## cubic silver(I) oxide
PBEsol results
remark: doubtful
C11: 89.53 GPa
C12: 87.27 GPa